The (100) face of AgBi₂NbTe₂O₁₀ in P1̄, triclinic (slab: large) was studied in the study of adsorption in HSE06+D4 (starting from r2SCAN's structures), where its adsorption energy of CO by HSE06+D4 equals -0.77 eV.

Within the study of adsorption in HSE06+D4 (starting from r2SCAN's structures), the (101) surface of AgZn2AlS4 in I-42m (slab: large) is found to have an adsorption energy of CO by HSE06+D4 of -0.61 eV.

The (001) face of Na₃CuSc₂In₂S₈ in P2/m, monoclinic (slab: large) was studied in the study of adsorption in HSE06+D4 (starting from r2SCAN+rVV10's structures), where its adsorption energy of CO by HSE06+D4 equals -0.83 eV.

The (010) surface of Li2GaRhTi2O8 in P212121 was studied in the study of adsorption in HSE06+D4 (starting from r2SCAN's structures), where its adsorption energy of CO by HSE06+D4 equals -1.80 eV, its adsorption energy of NH3 by HSE06+D4 equals -1.69 eV and its adsorption energy of CO less that of NH3 by HSE06+D4 equals -0.11 eV.

Within the study of adsorption in HSE06+D4 (starting from r2SCAN's structures), the (011̄1) face of Pt₂Al₃ in P3̄m1, trigonal is found to have an adsorption energy of CO by HSE06+D4 of -1.04 eV.

Within the study of adsorption in HSE06+D4 (starting from r2SCAN's structures), the (0001) face of V₄Zn₂C₃ in P3̄m1, trigonal is found to have an adsorption energy of CO by HSE06+D4 of -0.52 eV.

Within the study of adsorption in HSE06+D4 (starting from r2SCAN+rVV10's structures), the (0001) face of Cu₂ReBr₆ in P3̄, trigonal (slab: large) is found to have an adsorption energy of CO by HSE06+D4 of -0.51 eV.

Within the study of adsorption in HSE06+D4 (starting from r2SCAN's structures), the (110) surface of AgCuZnSiS4 in I-4 (slab: large) is found to have an adsorption energy of CO by HSE06+D4 of -0.67 eV.

The (104̄) face of Zn₃Te₄ in C2/c, monoclinic (slab: large) was studied in the study of adsorption in HSE06+D4 (starting from r2SCAN+rVV10's structures), where its adsorption energy of CO by HSE06+D4 equals -0.43 eV.

The (010) face of LaBi₂CuO₄Br₂ in Cccm, orthorhombic was studied in the study of adsorption in HSE06+D4 (starting from r2SCAN's structures), where its adsorption energy of CO by HSE06+D4 equals -0.86 eV.

The (100) surface of Be2GeSiP4 in I-4 (slab: large) was studied in the study of adsorption in HSE06+D4 (starting from r2SCAN's structures), where its adsorption energy of CO by HSE06+D4 equals -1.17 eV.

Within the study of adsorption in HSE06+D4 (starting from r2SCAN+rVV10's structures), the (001) face of Ca₃GeI₂ in C2/m, monoclinic (slab: large) is found to have an adsorption energy of CO by HSE06+D4 of -0.77 eV.